SevenNet-0 (machine-learned potential) gives the Pt-Pd compound PtPd2 [P-3m1] (remark: without LO-TO splitting) a highest phonon wavenumber at q = 0 (without LO–TO splitting) of 152 cm⁻¹. DFT (r2SCAN) gives tantalum titanium silicide (Ta3TiSi8) [C222] a N(E) within ~0.4 eV of EF of 0.285 states/eV per atom, a highest Gamma-point phonon wavenumber of the calculated cell of 419.4 cm⁻¹ and an E_mix (ref. TiSi2 and TaSi2, both Fddd) of -7.764 meV atom⁻¹.